Calculated properties

| crystal | space group | case | theory | remark | formation energy [eV] |
|---|---|---|---|---|---|
| SnGe7 | I-42m, #121 | point defect V(Sn)^{0}, supercell of 32 atoms, under tin-rich conditions | revPBE | doubtful: it includes the strain energy of another functional's geometry | 1.85 |
| HfWN | P31m, #157 | point defect Hf(W)^{0}, 27-atom host supercell, chemical potentials taken from the elemental phases | DFT-LDA | - | -1.65 |
| Ba2ZrSnO6 | P4/mmm, #123 | point defect V(O)^{0} (next to 2 Zr), 30-atom host supercell, chemical potentials taken from the elemental phases | MACE-MPA-0 (machine-learned potential) | - | 5.63 |
| paramelaconite (Cu4O3) | - | point defect V(Cu)^{0} (2-fold site), supercell of 28 atoms, under copper-rich conditions | DFT (PBE) | - | 0.57 |
| wurtzite AlN | P63mc | neutral Al interstitial, 48-atom cell, N-rich | DFT (PBE) | doubtful: it includes the strain energy of another functional's geometry | 12.78 |
| Ti2CN | R-3m, #166 | point defect V(C)^{0}, 28-atom host supercell, chemical potentials taken from the elemental phases | DFT (PBEsol) | - | 0.80 |
| GaAlN2 | P3m1, #156 | point defect V(Ga)^{0} (site 2 of 2), 32-atom host supercell, chemical potentials taken from the elemental phases | DFT (PBEsol) | - | 7.42 |
| ZrTi4N5 | C2/m, #12 | point defect V(N)^{0} (next to 6 Ti), 30-atom host supercell, chemical potentials taken from the elemental phases | DFT (PBEsol) | - | 2.91 |
| sulfur (S) | P3121, #152 | point defect O(i)^{0}, 24-atom host supercell, chemical potentials taken from the elemental phases | PBE+D3(BJ) | doubtful: it includes the strain energy of another functional's geometry | -0.86 |
| potassium tetrachloropalladate (K2PdCl4) | P4/mmm, #123 | point defect V(Pd)^{0}, (001) biaxial strain ε = +0.75%, 28-atom cell, relative to the pure elements | DFT (PBEsol) | - | 3.53 |
| Pb4TeSe3 | Pm-3m, #221 | point defect Cu(i)^{0}, 32-atom host supercell, chemical potentials taken from the elemental phases | PET-OMAD-S (machine-learned potential) | - | 0.61 |
| 15R-silicon carbide | - | point defect V(C)^{0} (site 5 of 5), supercell of 70 atoms, under silicon-rich conditions | DFT (PBEsol) | - | 4.23 |
| chalcopyrite MgSiN2 | I-42d | neutral Si-on-N antisite, 32-atom cell, from the pure elements | rSCAN | doubtful: it includes the strain energy of another functional's geometry | 8.29 |
| CdZn4O5 | Cm, #8 | point defect V(O)^{0} (site 2 of 5), 30-atom host supercell, chemical potentials taken from the elemental phases | DFT-LDA | doubtful: it includes the strain energy of another functional's geometry | 4.50 |
| niobium digermanide (NbGe2) | P3212, #153 | point defect Ge(Nb)^{0}, supercell of 27 atoms, under germanium-rich conditions | PET-MAD-S 1.6 (machine-learned potential) | - | 2.91 |
| Pt3S2Se4 | P-3m1, #164 | point defect V(Se)^{0} (site 1 of 2), 36-atom host supercell, chemical potentials taken from the elemental phases | optB88-vdW | doubtful: it includes the strain energy of another functional's geometry | 1.47 |